| Formula | Space group | Functional | Remark | Energy of mixing from ScAuAl and ScAgAl in the P-62c structure [meV/atom] |
|---|---|---|---|---|
| Sc₃AgAu₂Al₃ | P31c | r2SCAN+D3(BJ)-ATM | doubtful | 6.382 |